Calculations on the (010) surface of BaScAuSe3 (space group P21/m) (6.1 Å film) with TASK yield an electron affinity χ of 2.75 eV.
With DFT-PBEsol, we obtain for the (10-10) surface of PbSnS2 (space group P-3m1) (4.7 Å film) an electron affinity χ of 4.04 eV.
Calculations on a (010) slab of Bi₃InS₆ (space group P2₁/m) (6.0 Å film) with DFT-PBEsol yield an electron affinity χ of 4.35 eV.
With r²SCAN+D3(BJ), we obtain for a (100) slab of GeO₂ (space group Pna2₁) (5.2 Å film) an electron affinity χ of 4.28 eV.
Calculations on a (110) slab of NaSrAs (space group F4̄3m) (10.1 Å film) with rVV10 yield an electron affinity χ of 3.03 eV.
With DFT-PBEsol, we obtain for the (11-20) surface of SnGe4S4Te (space group R3m) (7.8 Å film) an electron affinity χ of 4.04 eV.
Calculations on a sheet of GeBiSbTe4 with DFT-r2SCAN yield an electron affinity χ of 4.19 eV.
With DFT-PBEsol, we obtain for a (111) slab of Rb₂PoBr₆ (space group Fm3̄m) (12.5 Å film) an electron affinity χ of 3.95 eV.
With DFT-r2SCAN, we obtain for a (010) slab of Hg₃Zn₂SeTe₄ (space group Imm2) (4.4 Å film) an electron affinity χ of 3.61 eV.
Calculations on a (112̄0) slab of BaCu₂Se₂ (space group P3̄m1) (10.4 Å film) with r²SCAN+D4 yield an electron affinity χ of 2.29 eV.
Calculations on a (001) slab of ordered Ga₀.₅Al₀.₅P (space group P2/m) (6.5 Å film) with DFT-PBEsol yield an electron affinity χ of 3.34 eV.
Calculations on a (112̄0) slab of Cd₄ZnS₄Te (space group R3m) (4.1 Å film) with r²SCAN+D3(BJ) yield an electron affinity χ of 3.51 eV.
With DFT-HSE06, we obtain for an ultrathin sheet of CrSeBr (space group Pmmn) (1 layer) an electron affinity χ of 5.53 eV.
With mBEEF, we obtain for a (100) film of YInGaN3 (about 11 Å thick (on the ordered crystal's own axes), with P for the outermost N) an electron affinity χ of 5.60 eV.
Calculations on a (112̄0) slab of CsNaPH (space group P3m1) (15.2 Å film) with DFT-HSE06 yield an electron affinity χ of 1.69 eV.
With SCAN, we obtain for a (100) slab of RbNaO (space group P4/nmm) (6.1 Å film) an electron affinity χ of 1.34 eV.
Calculations on a (001) slab of GaS (space group Pnnm) (10.9 Å film) with DFT-PBEsol yield an electron affinity χ of 4.08 eV.
With DFT-r2SCAN, we obtain for a (100) slab of ordered GaAs₀.₈Sb₀.₂ (space group I4̄m2) (8.1 Å film) an electron affinity χ of 3.89 eV.
With GAM, we obtain for a (010) slab of NaLiTe (space group Pnma) (4.6 Å film) an electron affinity χ of 2.36 eV.
With SCAN+rVV10, we obtain for a neutral bromine-on-chlorine antisite (Br(Cl)) in a sheet of ZrBrCl (36-atom cell) (remark: doubtful) an electron affinity χ of 3.01 eV.
With WC, we obtain for the (010) surface of Zn3STe2 (space group Imm2) (12.4 Å film) an electron affinity χ of 3.54 eV.
With DFT-r2SCAN, we obtain for a (112̄0) slab of NiF₃ (space group R3̄) (9.6 Å film) an electron affinity χ of 8.66 eV.
With HISS+SOC, we obtain for the (100) surface of BaCaSi (space group Pnma) (16.9 Å film) an electron affinity χ of 3.66 eV.
With v2-sregTM, we obtain for a sheet of AgBSe2 (space group P-1) (1 layer) an electron affinity χ of 3.98 eV.
With DFT (LDA), we obtain for a (100) slab of AgHg₂AlS₄ (space group I4̄2m) (8.6 Å film) an electron affinity χ of 4.91 eV.
Calculations on a (112̄0) slab of LiSn₃BiTe₅ (space group R3m) (4.4 Å film) with N12 yield an electron affinity χ of 3.34 eV.
With BEEF-vdW, we obtain for a (010) slab of Cu₂CdGeSSe₃ (space group Cm) (12.0 Å film) an electron affinity χ of 4.89 eV.
Calculations on a (112̄0) slab of RbLaS₂ (space group R3̄m) (8.5 Å film) with DFT-PBEsol yield an electron affinity χ of 1.82 eV.
With HSE12s, we obtain for a (110) slab of carbon nitride imide (HC₂N₃) (11.6 Å film) an electron affinity χ of 2.98 eV.
With DFT-r2SCAN, we obtain for a (010) slab of ordered HgSe₀.₅Te₀.₅ (space group Pmn2₁) (9.0 Å film) an electron affinity χ of 4.48 eV.
Calculations on a (0001) slab of Sr₃As₂ (space group P3̄m1) (20.2 Å film) with WC yield an electron affinity χ of 1.23 eV.
With DFT-HSE06, we obtain for a (010) slab of Sr₂CeO₄ (space group Pbam) (5.1 Å film) an electron affinity χ of 1.08 eV.